First-principles data

1. Sc$_{2}$CuKS$_{4}$ (Cmcm): DFT-r2SCAN magnetic moment per atom 0.00 Bohr magnetons per atom
2. Ag$_{6}$YF$_{12}$ (R$\bar{3}$): DFT-r2SCAN magnetic moment per atom 0.16 Bohr magnetons per atom